| Formula | System | Method | Remark | ²⁹Si HFC A_xx (principal value of smallest magnitude) [MHz] | Intermediate-magnitude principal value of the ²⁹Si hyperfine tensor [MHz] | ²⁹Si principal hyperfine coupling constant of largest magnitude [MHz] |
|---|---|---|---|---|---|---|
| α-quartz silica | complex formed by Al on the Si site and N on the O site, charge +1, spin 1/2, about C1 symmetry, nucleus: Si with 3 O at 1.59 to 1.63 Å and 1 N at 1.82 Å, 1.82 Å from the atom with the most spin | DFT-HSE06 | the isotropic part lacks core polarization | 17.7 | 20.6 | 21.6 |
| diamond cubic silicon | complex formed by a Pt substitutional and C in an interstitial position, charge +1, spin 1/2, about Cs symmetry, nucleus: Si with 4 Si at 2.34 to 2.37 Å, 3.43 Å from the atom with the most spin, mean of 2 alike | DFT-HSE06 | the isotropic part lacks core polarization | -18.4 | -18.9 | -29.5 |
| 4H-silicon carbide | H in an interstitial position, 4H polytype, charge 0, spin 1/2, about C3v symmetry, nucleus: Si with 4 C at 1.88 to 1.90 Å, 3.65 Å from the atom with the most spin, mean of 3 alike | DFT-HSE06 | this charge is never the stable one; the isotropic part lacks core polarization | -8.01 | -8.20 | -10.1 |
| β-silicon nitride | Fe on the Si site, charge 0, spin 2, about Cs symmetry, nucleus: Si with 4 N at 1.71 to 1.74 Å, 3.08 Å from the atom with the most spin, mean of 6 alike | DFT-HSE06 | the ground state is unsure; the isotropic part lacks core polarization | -2.71 | -3.16 | -4.92 |